Calculated properties

## YPtAl₂ (#62)
r2SCAN results
calculated band gap with spin-orbit coupling: 0.00 eV